Simulation summary

clean h-La2O3(0001) surface, surface O atom (bonded to 4 La; 0.9 Å below the adsorbate-free surface's top heavy atom; one of 3 alike) beside reacted hexafluorobutadiene (split into 3 × F (on La) and C4F3 (on La and O)), coverage 0.83 per nm² by r2SCAN on r2SCAN+rVV10 geometries (remark: other products may be lower; a little less sure, as it converged slowly) -> net Bader charge of the core-ionized oxygen atom, core-hole charge included -0.84 e
(101) face of alpha-cristobalite SiO2 with 2.4 O-bound trimethylsilyl groups and 2.4 OH groups per square nanometre, O atom (in CH2O; bonded to C, and to Si of the surface; accepting an H bond from O) of reacted HCHO (turned into C2H5O (with CH3 from the slab, on Si)), coverage 0.61 per nm² by r2SCAN on r2SCAN+rVV10 geometries (remark: one of several forms of this termination; other products may be lower) -> atoms-in-molecules (AIM) charge on O in the ground state -1.39 e, net Bader charge of the core-ionized oxygen atom, core-hole charge included -0.79 e, increase in the adsorbate's Bader electron population with the core hole (an overestimate of the charge transfer) 0.39
anatase TiO2(001) hydroxylated to 4.7 terminal OH groups/nm², O atom (in C2H4O; bonded to C, and to Ti of the surface) of reacted MeCHO (turned into C2H5O2 (with OH from the slab, on Ti)), coverage 0.78 per nm² by r2SCAN on r2SCAN+rVV10 geometries (remark: the real surface's full reconstruction is left out; other products may be lower) -> atoms-in-molecules (AIM) charge on O in the ground state -1.12 e, net Bader charge of the core-ionized oxygen atom, core-hole charge included -0.69 e, increase in the adsorbate's Bader electron population with the core hole (an overestimate of the charge transfer) 0.45
α-quartz GeO2 (P3121, #152), nearest-neighbor Hf_Ge–Si_Ge pair, charge 0 by r²SCAN -> O Bader charge (one atom, 3.2 Å from the defect center) -1.26 e, Ge Bader charge (one atom, 3.5 Å from the defect center) 2.53 e, mean QTAIM charge q(Ge) of 2 atoms 3.8 Å from the centre of the defect 2.52 e, Ge Bader charge (one atom, 4.1 Å from the defect center) 2.51 e, Ge Bader charge (one atom, 4.3 Å from the defect center) 2.52 e, Ge Bader charge (one atom, 4.6 Å from the defect center) 2.54 e
hydroxyl-covered wurtzite-type ZnO(0001) bearing 5.6 bridge-bonded OH groups per square nanometer, O atom (in HOZn; bonded to H and Zn, and to Zn of the surface) of the adsorbed product of the step O-ZnMe* + H2O → O-Zn(OH)* + CH4 (earlier: ZnMe2 binds at O-H and loses Me as CH4), coverage 0.92 per nm² by r2SCAN on r2SCAN+rVV10 geometries (remark: the slab has an unscreened polarization field; the product may have lower forms) -> atoms-in-molecules (AIM) charge on O in the ground state -1.27 e, net Bader charge of the core-ionized oxygen atom, core-hole charge included -0.86 e, increase in the adsorbate's Bader electron population with the core hole (an overestimate of the charge transfer) 0.32
clean m-HfO2(-111), surface O atom (bonded to 3 Hf, and to Cl of the adsorbate; 0.5 Å below the adsorbate-free surface's top heavy atom) beside intact adsorbed ClF3, coverage 0.76 per nm² by r2SCAN on r2SCAN+rVV10 geometries (remark: at best metastable, as a reacted form is lower) -> atoms-in-molecules (AIM) charge on O in the ground state -1.12 e, net Bader charge of the core-ionized oxygen atom, core-hole charge included -0.73 e
monoclinic ZrO2 (P21/c, #14), nearest-neighbor Ga_Zr–Ta_Zr pair, charge 0 by r²SCAN -> O Bader charge (one atom, 1.0 Å from the defect center) -1.27 e, O Bader charge (one atom, 1.6 Å from the defect center) -1.27 e, O QTAIM charge (single atom, 2.5 Å from the defect centre, lower-valued of 2 site types there) -1.34 e, q_Bader(O) for one atom 2.5 Å from the defect center (higher of 2 distinct values at this distance) -1.26 e, O Bader charge (one atom, 2.7 Å from the defect center) -1.35 e, O Bader charge (one atom, 2.9 Å from the defect center) -1.34 e
hydroxylated α-Al2O3(0001), with 15.3 bridging OH per nm², surface O atom (bonded to 2 Al, and to Ga of the adsorbate; level with the adsorbate-free surface's top heavy atom; one of 2 alike) beside the adsorbed product of the step O-H* + O-GaMe2* → (O)2GaMe* + CH4 (earlier: GaMe3 binds at O-H and loses Me as CH4), coverage 0.73 per nm² by r2SCAN on r2SCAN+rVV10 geometries (remark: the product may have lower forms) -> atoms-in-molecules (AIM) charge on O in the ground state -1.50 e, net Bader charge of the core-ionized oxygen atom, core-hole charge included -0.87 e, difference between the highest and lowest initial-state O 1s shifts of like atoms 0.15 eV
hydroxylated bixbyite In2O3(111), with 3.4 bridging OH per nm², surface O atom (bonded to In, and to W of the adsorbate; 0.6 Å above the adsorbate-free surface's top heavy atom) beside the adsorbed product of the step O-H* + WF6 → O-WF5* + HF, coverage 0.56 per nm² by r2SCAN on r2SCAN+rVV10 geometries (remark: the product may have lower forms; less sure, as electrons probably drifted into a level that the hole pulls down) -> net Bader charge of the core-ionized oxygen atom, core-hole charge included -0.63 e
beta-Ga2O3, nearest-neighbor Ti_Ga–O_i pair, charge +1, on the Ga site with 6 O at 1.94 to 2.07 Å and the O site with 3 Ga at 1.84 to 1.94 Å, atom: O with 1 O at 1.50 Å, 1 Ti at 2.00 Å and 1 Ga at 2.08 Å, part of the defect by r²SCAN -> QTAIM atomic charge of O in the ground state -0.62 e
wurtzite GaN, nearest-neighbor Be_Ga–O_N pair, charge 0, atom: O with 3 Ga at 1.95 Å and 1 Be at 2.34 Å, part of the defect by r²SCAN -> QTAIM atomic charge of O in the ground state -1.33 e